Ca2FeIr3Ge4 [P-4m2, no. 115] by r2SCAN => states at Fermi level with spin-orbit coupling 0.51 per eV per atom